Simulation summary

| crystal | space group | system | functional | remark | DOS near EF (about ±0.4 eV) [states/eV per atom] |
|---|---|---|---|---|---|
| SnGe | F-43m | P substituting for Ge, 25% P | r²SCAN | doubtful | 0.278 |